Simulation summary

Formula, Space group, Case, Method, Remark, Result, experiment
fluorite-type mercury difluoride, -, -, HSE, doubtful: two programs disagree under PBEsol, computed electronic band gap 2.87 eV, -
β-cristobalite SiO2, I-42d, +4.5% biaxial strain in the (110) plane, r²SCAN, -, computed electronic band gap 6.13 eV, unstrained SiO2 (phase not stated): band gap 9.0 eV (indirect)
Na2InAlSeS3, "P1, no. 1", -, GGA-PBEsol, -, ε∞ (isotropic average) 4.642; long-wavelength index of refraction (isotropic average) 2.155, -
OsSi2, Fm-3m, on the lattice of FeSi2, PBEsol+SOC, -, DOS near EF (about ±0.2 eV) 0.529 states/eV per atom, -
ScTiN, "P-6m2, no. 187", -, PET-OMAD-S (machine-learned potential), -, incompressibility 119 GPa, -
Mg2Zn2S3Te, Amm2, -, r²SCAN+D3(BJ), without LO-TO splitting, highest Γ-point phonon frequency 396 1/cm, -
Cu2GeSSe2, "Cmc21, no. 36", "(010) biaxial strain, ε = -1.2%", r²SCAN, -, unit cell dimension a 11.44 Å; lattice parameter b 6.724 Å; c lattice constant 6.273 Å; volumetric mass density 5.365 g cm⁻³; mean nearest-neighbour (NN) spacing 2.291 Å; min. Se–1NN distance 2.341 Å, -
Zn2CdHgS3Se, "Pm, no. 6", "(001) biaxial strain, ε = -1.2%", PET-OMAD-S (machine-learned potential), -, energy relative to the unstrained structure 1.968 meV atom⁻¹; mean in-plane stress σ∥ (positive = tensile) -1.163 GPa, -
MgCoGe, "P4/nmm, no. 129", "(001) biaxial strain, ε = +0.75%", HISS, without LO-TO splitting, highest Γ-point phonon frequency 312 1/cm, -
NbTi2Mo5, I4/mmm, -, GGA-PBEsol, without LO-TO splitting, highest Γ-point phonon frequency 286 1/cm, -
InGa5P3As3, "P3m1, no. 156", -, HSE, -, computed minimum direct band gap 1.115 eV, -
AuPO4, I-4, -, HSE06+BSE, -, binding energy of the lowest Q = 0 exciton 1.707 eV; photon energy of the first optically allowed exciton resonance 2.012 eV, -
MnIn, P6/mmm, -, r²SCAN, -, volume per atom 21.3 Å³ per atom, -
KHBr2, "R-3m, no. 166", cell parameters taken from KHCl2, r²SCAN, -, mean nearest-neighbour (NN) spacing 2.025 Å; average distance from the Br site to the atoms in its nearest-neighbour shell 1.663 Å, -
Sn2PtS3Se3, "Cm, no. 8", -, optB88-vdW, doubtful: it includes the strain energy of another functional's geometry, formation energy per atom -0.43 eV/atom, -
Pb3ZnSe4, "I-42m, no. 121", -, WC, -, reciprocal of the direction-averaged inverse hole effective mass 0.514 m_e, -
MgPd5, Cmmm, +1.2% biaxial strain in the (001) plane, PET-MAD-S 1.6 (machine-learned potential), -, energy relative to the unstrained structure 1.362 meV atom⁻¹; mean in-plane stress σ∥ (positive = tensile) 1.104 GPa, -
Ba2PbSiSe6, "C2, no. 5", -, HSEsol, -, reciprocal of the direction-averaged inverse hole effective mass 0.864 m_e, -
Mg4GeSn, "R-3m, no. 166", -, r²SCAN, -, G_VRH 41.48 GPa; Hill Young's modulus EH 97.93 GPa; elastic stiffness c11 105.1 GPa; elastic stiffness c12 25.47 GPa; elastic stiffness c13 21.80 GPa, -
Ge3Si, "P-4m2, no. 115", at a pressure of 2 GPa, LAK, -, reciprocal of the direction-averaged inverse hole effective mass 0.145 m_e, -
RhSi2, "Fm-3m, no. 225", -, r²SCAN, -, electron mean free path λ (300 K) 4.948 nm, -
TiAs2O6Br2, "P-3, no. 147", -, HSE06+D3(BJ), -, G_VRH 32.75 GPa; Hill Young's modulus EH 82.35 GPa; elastic stiffness c11 127.5 GPa; elastic stiffness c12 31.11 GPa; elastic stiffness c13 43.84 GPa; elastic stiffness c33 54.91 GPa, -
Ti4GePN2, "P-6m2, no. 187", -, HISS, -, volume per atom 12.1 Å³ per atom, -
Pd2Cl5F3, "Cm, no. 8", "(001) biaxial strain, ε = -1.2%", CHGNet 0.3.0 (machine-learned potential), -, volume per atom 21.0 Å³ per atom, -